W2AlNi (space group Pmm2, No. 25) by HISS -> calculated bandgap 0.00 eV
Hf3Rh6Zn2Ga (space group Immm), at 15 GPa by HSE06 -> calculated bandgap 0.00 eV
Ba2LaTaO6 (space group R-3, No. 148), +0.8% uniaxial strain along [1-100] by PBEsol (remark: doubtful: a reported test of magnetic order or of stability may not show what is said of it) -> ΔE vs. the undeformed cell -0.802 meV/atom
Rb2Na2ZrS3Se (space group P1, No. 1) by PBEsol -> electron band mass 0.57 m₀
La4Lu2O9 (space group P-3m1) by PBEsol -> enthalpy of formation -3.45 eV/atom
Ta2Ni4Al3Ga3 (space group I4/mmm) by r2SCAN -> enthalpy of formation -0.44 eV/atom
BaSr2SnO (space group P4/mmm, No. 123) by LAK -> mean atomic volume 30.2 A^3/atom
CsTiO6Cl (space group P312, No. 149) by PBEsol -> electron band mass 0.79 m₀